First-principles data

Calculations on carbon incorporated on the nitrogen sublattice (C_N) (next to 4 In) in rhombohedral In4AlN3P2 (space group R3m, rhombohedral) (11.1% C-doped) with r2SCAN yield an average DOS within approximately ±0.4 eV of the Fermi level of 0.092 states/eV per atom. Calculations on cobalt incorporated on the tin sublattice (Co_Sn) in cubic IrSn2 (space group Fm-3m, cubic) (1 of 16 replaced) with HSE12 yield an average DOS within approximately ±0.4 eV of the Fermi level of 0.379 states/eV per atom, a spin polarization near the Fermi level of -0.98 %, a M_tot per cell of 2.517 μ_B and a maximum local spin moment of 2.302 μ_B. With HSE06+D3(BJ), we obtain for Sb substituting for Se (site 2 of 3) in TaW3S2Se6 (space group P-6m2) (16.7% Sb) an average DOS within approximately ±0.4 eV of the Fermi level of 0.273 states/eV per atom. With BEEF-vdW, we obtain for chlorine incorporated on the carbon sublattice (Cl_C) in hexagonal Hf4GaGeC2 (space group P-6m2, hexagonal) (1 of 8 replaced) an average DOS within approximately ±0.4 eV of the Fermi level of 0.357 states/eV per atom. Calculations on Sn substituting for In in MgZr2In (space group P4/mmm) (1 in 8) with r2SCAN yield an average DOS within approximately ±0.4 eV of the Fermi level of 0.778 states/eV per atom. Calculations on a neutral copper vacancy (V_Cu) (12-fold site) in trigonal Ag2Cu (space group P-3m1, trigonal) (36-atom simulation cell) with HSE12s yield an average DOS within approximately ±0.4 eV of the Fermi level of 0.230 states/eV per atom. Calculations on a neutral Sc vacancy (10-fold site) in Sc2CoSi2 (space group C2/m) (30-atom cell) with GAM yield an average DOS within approximately ±0.4 eV of the Fermi level of 0.704 states/eV per atom. Calculations on a neutral oxygen vacancy (V_O) (site 2 of 2) in 6H-BaFeO3 (space group P63/mmc, hexagonal) (30-atom simulation cell) with PBEsol yield an average DOS within approximately ±0.4 eV of the Fermi level of 0.323 states/eV per atom, a spin polarization near the Fermi level of -67.98 %, a M_tot per cell of 19.8 μ_B and a maximum local spin moment of 3.343 μ_B.